## RuNiMo (P-6m2, #187)
DFT-PBEsol results
remark: without LO-TO splitting
maximum zone-center phonon frequency (no LO-TO splitting): 277 cm⁻¹